Simulation summary

Formula & Space group & Method & Average of the 12 shortest interatomic distances from the Au site [angstrom] \\
\hline
Au$_{7}$In$_{3}$ & C2 & GGA-PBE & 3.021 \\